DFT results

ordered Ge<sub>0.125</sub>Si<sub>0.875</sub> (space group Pm) by GFN1-xTB (tight binding) → calculated largest energy gap near the Fermi level 0.465 eV, calculated ε(lowest unoccupied) − ε(highest occupied) 0.465 eV
InAl<sub>2</sub>P<sub>3</sub> (space group P3m1) by GGA-PBEsol → calculated largest energy gap near the Fermi level 1.172 eV, calculated ε(lowest unoccupied) − ε(highest occupied) 1.172 eV
ordered In<sub>0.5</sub>Al<sub>0.5</sub>P<sub>0.5</sub>As<sub>0.5</sub> (space group P3m1) by HSE06@PBE → calculated largest energy gap near the Fermi level 1.403 eV, calculated ε(lowest unoccupied) − ε(highest occupied) 1.403 eV
ordered Sn<sub>0.2</sub>Si<sub>0.8</sub>C (space group P3m1), B atom occupying a Si lattice site (site 3 of 4), 1 in 12 by optB88-vdW → calculated largest energy gap near the Fermi level 1.269 eV, calculated ε(lowest unoccupied) − ε(highest occupied) 0.000 eV